{"formula": "alpha-alumina", "case": "Ca-on-Al substitution next to a Ge-on-Al substitution, charge +2, spin 1, about C1 symmetry, nucleus: O with 3 Al at 1.86 to 1.93 Å and 1 Ca at 2.14 Å, 2.14 Å from the atom with the most spin", "xc": "r2SCAN on HSE06 geometries", "¹⁷O quadrupolar coupling constant C_Q [MHz]": -5.40, "spin density integrated over the atom's Voronoi cell [electrons]": 0.375}
{"formula": "HfO2", "sg": "Pca21", "case": "Sc on Hf's site next to Si on Hf's site, charge -2, spin 1/2, about C1 symmetry, nucleus: O with 1 Si at 1.70 Å and 2 Hf at 2.09 to 2.24 Å, 1.7 Å from the atom with the most spin", "xc": "HSE", "remark": "the electron may be partly the host's own; the sign means little, as η is near 1", "¹⁷O quadrupolar coupling constant C_Q [MHz]": -3.57, "η": 0.96}